Simulation summary

Crystal, Case, Functional, Remark, Quadrupole coupling eQVzz/h of ⁹¹Zr [MHz], Net spin on the atom (in its Voronoi cell) [electrons]
monoclinic zirconium oxide, "Ag on the Zr site (Ag_Zr), charge 0, spin 1/2, about C1 symmetry, nucleus: Zr with 7 O at 2.05 to 2.29 Å, 2.12 Å from the atom with the most spin", r2SCAN on HSE06 geometries, "a lower, rearranged state exists", -17.3, -0.009